First-principles data

[HSE06 on r²SCAN geometries] melt-quenched amorphous InGaZnO4 (quench rate 270 K/ps), O atom (bonded to 1 In, 1 Ga and 1 Zn at 1.80 to 2.06 Å), pristine structure from quench run 1 (remark: such values missed their lab check; a learned potential made the glass): C_Q(¹⁷O) = 5.31 MHz
[DFT (r2SCAN)] amorphous InZnO_x (In/Zn = 1/5), O atom (bonded to 1 In and 3 Zn at 1.94 to 2.21 Å), pristine structure from quench run 1 (remark: such values missed their lab check; a learned potential made the glass): C_Q(¹⁷O) = -2.33 MHz, asymmetry parameter of the nuclear quadrupole interaction = 0.07